[r²SCAN+rVV10] α-cristobalite SiO2(101) with a single-silanol surface concentration of 4.9 × 10¹⁴ cm⁻², reaction O-Si(SiCl3)Cl2* + H2O → O-SiCl2(OH)* + SiHCl3 (co-reactant's ligand exchange; following O-H* + Si2Cl6 → O-Si(SiCl3)Cl2* + HCl; the grafted Si is bonded to one O of the surface; SiCl3 = trichlorosilyl), simulation cell of area 1.63 nm² (remark: not checked against measurements): E(pre-reaction complex) − E(surface) − E(gas-phase reactant) = -0.69 eV, energy of reaction ΔEr at the most favourable site studied (reactants and products both separated) = -1.30 eV